Computed values

Formula; Case; Theory; Remark; Result
Si-Si scission by OH⁻(aq) (Si model cluster: Si(OH)3-SiH3); no further explicit waters, etchant at 1 mol/L, associative path; r²SCAN-D4/SMD//B3LYP-D4; "this method missed its lab check; with so few waters the separated reactants lie too high, so the etchant seems too reactive"; "Gibbs free energy barrier at 25 °C (largest rise from the reactants or any preceding minimum) 57.9 kJ mol⁻¹; log10(k_Eyring/s⁻¹) per bond at 25 °C with 1 mol/L etchant 2.6"
amorphous InGaZnO4 of low density (4.75 g/cm³); "Zn atom (bonded to 4 O; 2.91 Å from the defect) at interstitial H (charge -1; as a hydroxyl; nearest metals Zn at 2.4 Å, In at 2.7 Å, In at 2.8 Å, Zn at 2.9 Å and In at 2.9 Å)"; r²SCAN; "such values missed their lab check; a learned potential made the glass; metals trap two of the electrons, and in HSE06 such forms are almost never as stable as charge +1; includes a lasting rearrangement of the glass; the sign means little, as η is near 1"; "⁶⁷Zn quadrupole coupling constant (C_Q) 31.4 MHz; asymmetry parameter of the nuclear quadrupole interaction 0.94"
rhombohedral MoS2; boron interstitial (B_i); r²SCAN+rVV10 with HSE06 band edges; "a lower state may be missing; a charge may not be stable"; "ZPL position for electron capture by a center of charge 0 0.72 eV; relaxation energy E_rel (electron capture, initial charge 0) 0.05 eV; 300 K emission peak width (FWHM) for capture of a CBM electron by the 0 charge state 0.12 eV"
OH-terminated m-HfO2(-111) (terminal OH: 2.3 nm⁻², bridging OH: 2.3 nm⁻²); "N atom (in C4H13HfN2; bonded to 2 C and Hf, and to Hf of the surface) of the adsorbed product of the step O-Hf(NMe2)3* → O-HfH(NMe2)2* + MeN=CH2 (earlier: Hf(NMe2)4 binds at O-H and loses NMe2 as HNMe2), adsorbate coverage of 0.76 per nm²"; r²SCAN ΔSCF on r²SCAN+rVV10 geometries; "its lab check passed, but had no case like this; the product may have lower forms"; BE(N 1s) relative to E_vac of the surface prior to adsorption (single-line experimental calibration) 403.11 eV
Si3N4(0001) (β phase, NH2: 6.0 nm⁻², NH: 6.0 nm⁻²); "F atom (in F4H2MoN; bonded to Mo; accepting an H bond from N; one of 3 alike) of the adsorbed product of the step N-MoF5* + NH3 → N-MoF4(NH2)* + HF (earlier: MoF6 binds at N-H and loses F as HF), adsorbate coverage of 0.67 per nm²"; HSE06 ΔSCF on r²SCAN+rVV10 geometries; "not checked against measurements; the product may have lower forms"; F 1s XPS chemical shift referenced to the F atom bonded to Mo in the free MoF6 molecule -5.54 eV
Mo(110) with one threefold-site O atom per two top-layer Mo atoms (2×1 periodicity); O atom (bonded to Ru) of intact adsorbed RuO4, adsorbate coverage of 0.89 per nm²; RPBE ΔSCF on r²SCAN+rVV10 geometries; "its lab check passed, but had no case like this; partly dissociated, with a bond stretched by over 18%; at best metastable, as a reacted form is lower; a bond of the surface opens"; EB(O 1s) (EF = 0, calibrated to one experimental line) 530.46 eV
normal O site near the interface of an amorphous HfO2 film on amorphous InGa3Zn2O8; 4.1 Å into the amorphous InGa3Zn2O8 from interface 1, total charge +1, reaction: O-H → H on another O, sought towards the channel's middle; r²SCAN; "one path at one site in one model; only H's modes are counted; not checked against measurements"; "ZPE correction to the forward barrier (H) -0.140 eV; zero-point energy correction to the forward activation energy, with deuterium -0.099 eV; zero-point vibrational energy correction to the reverse activation barrier, ordinary hydrogen (¹H) -0.136 eV; zero-point vibrational energy correction to the reverse activation barrier, deuterium isotope -0.096 eV; zero-point vibrational energy (ZPVE) correction to the energy of reaction, with H -0.003 eV; zero-point vibrational energy (ZPVE) correction to the energy of reaction, deuterium case -0.002 eV"
α-cristobalite SiO2(101) with 4.9 single silanols per nm²; "reaction O-SiH2(NEt2)* + H2O + H2O → O-SiH2(OH)* + HNEt2 + H2O (co-reactant's ligand exchange; following O-H* + SiH2(NEt2)2 → O-SiH2(NEt2)* + HNEt2; the grafted Si is bonded to one O of the surface), 1.63 nm² cell"; HSE06-D3(BJ)//r²SCAN+rVV10; "r2SCAN+rVV10 missed its lab check on barriers; a higher saddle may lie on the way"; "Ea (relative to the adsorbed state) 1.13 eV; energy of the transition state above the separated reactants 0.02 eV; backward barrier from an intermediate 1.07 eV"